Computed values

clean tungsten (110) surface, reaction Hf(MeCp)2Me(OMe) → Hf(MeCp)2(OMe)* + Me* (Hf(MeCp)2Me(OMe) = methoxo(methyl)bis(methylcyclopentadienyl)hafnium) at a full inhibitor layer of butylphosphonic acid (bound by BuPO3H2 → PC4H10O3* + ½ H2; 5.4 per nm²), less one molecule per cell,, 1.48 nm² cell by r2SCAN+rVV10 (remark: not checked against measurements; from a constrained structure, not a true saddle; the inhibitors move aside, over an unknown barrier; the reference layer relaxed to a lower form) -> transition-state energy relative to the separated reactants 5.75 eV, activation barrier from the adsorbed state 6.40 eV, ΔE_TS, inhibited minus uninhibited surface, each at its best site 8.84 eV
a-SiO2 with a surface OH coverage of 4.1 per nm², reaction O-H* + MoO2Cl2 → O-MoO2Cl* + HCl at a full inhibitor layer of 1,2,4-triazole (bound by triazole + OH* → C2H2N3* + H2O; 3.4 per nm²), 1.45 nm² cell by optB88-vdW//r2SCAN+rVV10 (remark: not checked against measurements; one patch of a glass that a learned potential made; the slab has a lower form) -> transition-state energy relative to the separated reactants 1.37 eV, activation barrier from the adsorbed state 2.47 eV, energy of the adsorbed products relative to the separated reactants 1.03 eV, reaction energy to the fully separated products, referenced to the separated reactants 0.74 eV
a-HfO2 with a surface OH coverage of 6.7 per nm², reaction [C4H9O3P]H* + HfCp(NMe2)3 → [C4H9O3P]Hf(C5H5)(NMe2)2* + HNMe2 (HfCp(NMe2)3 = (cyclopentadienyl)tris(dimethylamido)hafnium) at a full inhibitor layer of butylphosphonic acid (bound by BuPO3H2 + OH* → PC4H10O3* + H2O; 3.3 per nm²), less one molecule per cell,, 1.19 nm² cell by rev-vdW-DF2//r2SCAN+rVV10 (remark: not checked against measurements; from a constrained structure, not a true saddle; one patch of a glass that a learned potential made) -> transition-state energy relative to the separated reactants -0.58 eV, activation barrier from the adsorbed state 0.48 eV
bare TiN(100), reaction RuO4 → RuO3* + O* at a full inhibitor layer of acetylacetone (enol) (bound by Hacac → C5H7O2* + ½ H2; 3.4 per nm²), 1.78 nm² cell by r2SCAN+rVV10 (remark: not checked against measurements; from a constrained structure, not a true saddle; the top may be a constrained point on the way into the layer) -> transition-state energy relative to the separated reactants -0.87 eV, ΔE_TS, inhibited minus uninhibited surface, each at its best site 6.11 eV
bare Cu(111), reaction Si2Cl6 → Si2Cl5* + Cl*, 0.88 nm² cell by optB88-vdW//r2SCAN+rVV10 (remark: r2SCAN+rVV10 missed its lab check on barriers) -> transition-state energy relative to the separated reactants 0.13 eV
disordered RuO2 layer on Ru(0001), with 3.8 OH per nm² (a model of ruthenium's native oxide), reaction Ru(tmm)(CO)3 → Ru(tmm)(CO)2* + CO (Ru(tmm)(CO)3 = tricarbonyl(trimethylenemethane)ruthenium) at a full inhibitor layer of aniline (bound by aniline + OH* → C6H6N* + H2O; 3.8 per nm²), 1.57 nm² cell by r2SCAN+rVV10 (remark: not checked against measurements; from a constrained structure, not a true saddle; one patch of a glass that a learned potential made) -> transition-state energy relative to the separated reactants 3.12 eV, activation barrier from the adsorbed state 3.65 eV, ΔE_TS, inhibited minus uninhibited surface, each at its best site 2.80 eV
a-Al2O3 with a surface OH coverage of 7.2 per nm², reaction O-H* + Ru(tmm)(CO)3 → O-Ru(CO)3(tmm·H)* (Ru(tmm)(CO)3 = tricarbonyl(trimethylenemethane)ruthenium) at a full inhibitor layer of ethanol (bound by EtOH + OH* → C2H5O* + H2O; 5.4 per nm²), less one molecule per cell,, 1.11 nm² cell by rev-vdW-DF2//r2SCAN+rVV10 (remark: not checked against measurements; one patch of a glass that a learned potential made; the slab has a lower form) -> transition-state energy relative to the separated reactants 2.20 eV, activation barrier from the adsorbed state 2.86 eV, ΔE_TS, inhibited minus uninhibited surface, each at its best site 1.50 eV, energy of the adsorbed products relative to the separated reactants 1.63 eV
clean ruthenium (0001) surface, reaction [C4H9S]* + Hf(OtBu)4 → OtBu* + [C4H9S]Hf(OtBu)3 (Hf(OtBu)4 = tetrakis(tert-butoxo)hafnium) at a full inhibitor layer of butanethiol (bound by BuSH → C4H9S* + ½ H2; 5.7 per nm²), less one molecule per cell,, 1.57 nm² cell by r2SCAN+rVV10 (remark: not checked against measurements; a surface atom is drawn up, over an unknown barrier; an inhibitor lifts off the surface, over an unknown barrier; from a constrained structure, not a true saddle) -> transition-state energy relative to the separated reactants 5.54 eV, activation barrier from the adsorbed state 6.37 eV
clean Ge(001)-2×1, reaction PH3(g) → PH2* + H* (dissociative adsorption; PH2 goes to the Ga atom and H to the Ge atom) at the two atoms of one dimer (bare Ge and bare Ga), 2.56 nm² cell by rev-vdW-DF2//r2SCAN+rVV10 (remark: r2SCAN+rVV10 missed its lab check on barriers) -> transition-state energy relative to the separated reactants 0.32 eV, reverse activation energy 1.14 eV
β-Si3N4(0001) with 6.0 OH and 6.0 NH per nm², carrying the product of O-H* + MoO2Br2 → O-MoO2Br* + HBr, reaction MoO2Br* + H2 → MoHOBr(OH)*, 1.50 nm² cell by optB88-vdW//r2SCAN+rVV10 (remark: not checked against measurements; the reference surface relaxed to a lower form; the slab has a lower form) -> transition-state energy relative to the separated reactants 1.58 eV, energy of the adsorbed products relative to the separated reactants 0.39 eV
a-Ta2O5 with a surface OH coverage of 4.7 per nm², reaction [C5H7O2]* + Ru(EtCp)2 → EtCp* + [C5H7O2]Ru(EtCp)* (Ru(EtCp)2 = bis(ethylcyclopentadienyl)ruthenium) at a full inhibitor layer of acetylacetone (enol) (bound by Hacac + OH* → C5H7O2* + H2O; 3.1 per nm²), less one molecule per cell,, 1.27 nm² cell by r2SCAN+rVV10 (remark: not checked against measurements; a lower path may exist; from a constrained structure, not a true saddle; one patch of a glass that a learned potential made; the constraint may raise the top; the slab has a lower form) -> transition-state energy relative to the separated reactants 3.27 eV, activation barrier from the adsorbed state 4.39 eV
a-TiO2 with a surface OH coverage of 4.1 per nm², reaction O-H* + HfCl4 → O-HfCl3* + HCl at a full inhibitor layer of trimethoxy(propyl)silane (bound by Si(nPr)(OMe)3 + H* → SiC5H13O2* + CH4O; 2.0 per nm²), 1.46 nm² cell by optB88-vdW//r2SCAN+rVV10 (remark: not checked against measurements; from a constrained structure, not a true saddle; one patch of a glass that a learned potential made; the top may be a constrained point on the way into the layer) -> transition-state energy relative to the separated reactants -0.59 eV, ΔE_TS, inhibited minus uninhibited surface, each at its best site 0.79 eV
Si(100)-(2×1), with one H on each dimer atom, reaction Si-H* + MoO2Cl2 → Si-Cl* + MoHO2Cl at a full inhibitor layer of butylphosphonic acid (bound by BuPO3H2 + H* → PC4H10O3* + H2; 5.1 per nm²), 1.18 nm² cell by r2SCAN+rVV10 (remark: not checked against measurements; a higher saddle may lie on the way; from a constrained structure, not a true saddle; the true top may be higher) -> transition-state energy relative to the separated reactants 2.11 eV, activation barrier from the adsorbed state 2.46 eV, ΔE_TS, inhibited minus uninhibited surface, each at its best site 1.54 eV
clean molybdenum (110) surface, reaction [C4H10O3P]* + Ru(tmm)(CO)3 → [C4H10O3P]Ru(tmm)(CO)2* + CO (Ru(tmm)(CO)3 = tricarbonyl(trimethylenemethane)ruthenium) at a full inhibitor layer of butylphosphonic acid (bound by BuPO3H2 → PC4H10O3* + ½ H2; 5.9 per nm²), less one molecule per cell,, 1.54 nm² cell by r2SCAN+rVV10 (remark: not checked against measurements; from a constrained structure, not a true saddle; the reference layer relaxed to a lower form) -> transition-state energy relative to the separated reactants 4.91 eV, activation barrier from the adsorbed state 5.30 eV
hydroxylated monoclinic ZrO2(-111), with 4.5 bridging OH per nm², reaction O-H* + Ru(EtCp)2 → O-Ru(EtCp)* + EtCpH (Ru(EtCp)2 = bis(ethylcyclopentadienyl)ruthenium) at a full inhibitor layer of aniline (bound by aniline + OH* → C6H6N* + H2O; 2.3 per nm²), less one molecule per cell,, 1.33 nm² cell by rev-vdW-DF2//r2SCAN+rVV10 (remark: not checked against measurements; an unconfirmed saddle) -> transition-state energy relative to the separated reactants 1.24 eV, activation barrier from the adsorbed state 2.28 eV, ΔE_TS, inhibited minus uninhibited surface, each at its best site 0.36 eV
non-crystalline SiCN hydrogenated to 39 at.% H (cell formula Si36N22C28H54), reaction Si-H + NH3 → Si-NH2 + H2 of one molecule with one Si-H bond, at one 1.49 Å bond picked as typical, with the attacked Si bonded to 2 H and 2 C, and the leaving H to 1 Si by rev-vdW-DF2 on r2SCAN+rVV10 geometries (remark: barely checked against measurements; the glass is a bond-switching model; probably about 0.2 eV too low, to judge by coupled cluster on molecules; includes a lasting rearrangement of the glass) -> energy of the transition state with respect to the separated reactants (free molecule and glass) 1.79 eV
amorphous InGaZnO4, reaction In-O + H2O → In-OH + H-O of one molecule with one In-O bond, at one 2.09 Å bond picked as typical, with the attacked In bonded to 5 O, and the leaving O to 1 Ga, 1 Zn and 1 In at angles of 102° and 137° to the bond by PBE0-D3(BJ) on r2SCAN+rVV10 geometries (remark: barely checked against measurements; a learned potential made the glass; other bonds change too; probably about 0.2 eV too low, to judge by coupled cluster on molecules; the search is unsure in glasses with a metal; the attacked bond doesn't fully break) -> energy of the transition state with respect to the separated reactants (free molecule and glass) 1.35 eV
clean cobalt (0001) surface, reaction HfCl4 → HfCl3* + Cl* at a full inhibitor layer of aniline (bound by aniline → C6H6N* + ½ H2; 2.0 per nm²), less one molecule per cell,, 1.47 nm² cell by optB88-vdW//r2SCAN+rVV10 (remark: not checked against measurements; an unconfirmed saddle) -> transition-state energy relative to the separated reactants -2.22 eV, activation barrier from the adsorbed state 0.12 eV, ΔE_TS, inhibited minus uninhibited surface, each at its best site -0.47 eV
phosphosilicate glass (PSG) with P:Si = 1:8 (Si32P4O74 model), reaction P=O + HF → P(F)-OH of one molecule with one P=O bond, mean over 3 typical bonds by r2SCAN+rVV10 (remark: barely checked against measurements; the glass is a bond-switching model; probably about 0.2 eV too low, to judge by coupled cluster on molecules) -> energy of the transition state with respect to the separated reactants (free molecule and glass) 0.50 eV, E_TS − E(lowest state of the molecule beside the bond) 1.23 eV